Simulation summary

* MnCoBi3 [Cmmm]: MACE-MPA-0 (machine-learned potential) lowest zone-centre optic mode frequency (negative when imaginary) 34.03 1/cm